Calculations on H substituting for O (site 3 of 3) in Ta2Cr2O11 (R-3m) (1 in 22) with rVV10 (remark: doubtful: differences from other cells or methods may come from unequal k-meshes, smearings or other settings) yield a largest local spin magnetic moment μ_spin of 0.719 μB. With DFT-r2SCAN, we obtain for the (010) surface of K2VCl3F (Immm, #71) (12.2 Å film) (remark: not the ground state) a largest local spin magnetic moment μ_spin of 2.398 μB. Calculations on PrAsO4 (I41/a) with DFT-r2SCAN yield a largest local spin magnetic moment μ_spin of 1.843 μB. Calculations on Sr2MnSi2O7 melilite with DFT-PBEsol yield a largest local spin magnetic moment μ_spin of 4.065 μB.